[r²SCAN+D4] Sb8S3 in R-3m: V/N = 28.1 Å³/atom
[r²SCAN+rVV10] SrIn2S4 (strontium indium sulfide) in Pnma, #62: K0 = 75 GPa
[RPBE] Cu3AsSe4 in I-42m, (102) surface: DFT-RPBE OH adsorption energy = 0.63 eV, energy of fluorine adsorption with the revised Perdew–Burke–Ernzerhof (RPBE) functional = 0.40 eV, RPBE adsorption energy difference (OH minus F) = 0.23 eV
[r²SCAN] Mg40Zn7SnN32 in Imm2, #44, (100) surface (remark: may be polar): γ_surf = 1.32 J/m2
[the study of adsorption in HSE06+D4 (starting from r²SCAN's structures)] BaPtAs2 in Cmcm, #63, (010) surface: E_ads(S) from HSE06+D4 = -0.357 eV
[r²SCAN] G-phase Zr6Ni7Al16, (211) surface, non-spin-polarized: γ_surf = 2.04 J/m2
[HSE06] AlI3Cl6 in P-1: calculated E_gap = 2.49 eV
[r²SCAN] CsYSe2 in R-3m, #166, (0001) surface: γ_surf = 0.40 J/m2
[r²SCAN] CaCu3Al2 in P6/mmm, #191, (11-21) surface: γ_surf = 1.23 J/m2
[r²SCAN] olivine-type NaHoGeO4, (301) surface: γ_surf = 1.21 J/m2
[r²SCAN, against HSE06's band edges] β-gallium oxide in C2/m, #12, Cr atom occupying a Ga lattice site: donor ionization energy = 2.51 eV, defect PL peak position = 1.68 eV, defect capture barrier Eb (classical) = 0.86 eV
[r²SCAN+rVV10] Dy2PtSn in P21/m: V/N = 24.5 Å³/atom